Simulation summary

Mo(110)-(2×1) with 0.5 ML of O in threefold hollow sites, O atom (bonded to H and O; donating an H bond to O) of intact adsorbed H2O2, coverage = 0.89/nm2 by r2SCAN on r2SCAN+rVV10 geometries (remark: at best metastable, as a reacted form is lower) => O Bader charge (ground state) -0.65 e, Q_Bader of O (final state, incl. core-hole charge) -0.77 e, adsorbate Bader electron gain in the core-hole state (overstates charge transfer) 0.92